{"formula": "InTi2N(11-20) slab", "sg": "No. 160", "case": "d_slab = 9.1 Å", "xc": "LDA", "work function φ [eV]": 3.6}
{"formula": "Sc3As2Se(100) slab", "sg": "No. 71", "case": "d_slab = 7.6 Å", "xc": "optB88-vdW", "work function φ [eV]": 3.6}
{"formula": "CaMg3", "sg": "P63/mmc", "case": "(10-10) surface, 11.7 Å film", "xc": "PBEsol", "work function φ [eV]": 3.0}
{"formula": "PtZrSi(10-10) slab", "sg": "No. 186", "case": "d_slab = 10.9 Å", "xc": "PBEsol", "remark": "doubtful: the cells may differ in a second way, such as a distortion that only some of them made, so their differences needn't come from the stated change", "work function φ [eV]": 4.7}